DFT results

* amorphous InGaZnO4 of low density (5.24 g/cm³), 24 Zn atoms, defect-free, quenched sample 1: r²SCAN (remark: not checked against measurements; a learned potential made the glass) Zn 1s XPS binding energy shift from the all-Zn average (initial-state approximation, mean of the 3 sites coordinated to 3 O) 0.40 eV, Zn 1s XPS binding energy shift from the all-Zn average (initial-state approximation, mean of the 19 sites coordinated to 4 O) -0.03 eV